DFT results

A sheet of Sn$_{2}$HfSiO$_{6}$ in R3, rhombohedral (1 monolayer) was studied in HSEsol, where its calculated E$_{g}$^dir equals 4.992 eV. Ge$_{2}$Bi$_{2}$Se$_{5}$ in Cm, monoclinic was studied in TM, where its effective mass of electrons equals 0.17 m0. Within hybrid DFT (HSE06), a neutral yttrium-on-tin antisite defect in La$_{3}$Y$_{2}$Sn$_{3}$ in P6$_{3}$/mcm, hexagonal (32-atom simulation cell) is found to have an electronic density of states near the Fermi level (within about 0.4 eV) of 0.749 states/eV per atom. A neutral oxygen-site vacancy (site 7 of 8) in MgFe$_{2}$P$_{2}$O$_{8}$ in P1, triclinic (26-atom simulation cell) was studied in r²SCANh, where its net μ$_{spin}$ per cell equals 16 Bohr magnetons and its largest single-site spin moment (m$_{max}$) equals 3.757 Bohr magnetons. Within hybrid DFT (HSE06), ZrIr$_{2}$Co in C2/m, monoclinic is found to have a calculated bandgap of 0.00 eV. Within optB88-vdW, nitrogen at the carbon position in Zr$_{6}$InC in R$\bar{3}$, rhombohedral (substituted fraction x = 1/4) is found to have an electronic density of states near the Fermi level (within about 0.4 eV) of 1.015 states/eV per atom. Within DFT (PBEsol), Ti substituting for Y in YCu2BiO2Se2 in P4mm (1 in 4) (remark: doubtful: the moment doesn't fit the electron count, so bands are partly filled on this k-mesh) is found to have a net μ$_{spin}$ per cell of 0.852 Bohr magnetons and a largest single-site spin moment (m$_{max}$) of 0.549 Bohr magnetons. Within DFT (r2SCAN), a neutral aluminum-site vacancy (11-fold site) in BaPt$_{4}$Al$_{6}$ in P$\bar{6}$m2, hexagonal (relative to the pure elements, supercell of 33 atoms) is found to have a formation energy of 2.47 eV.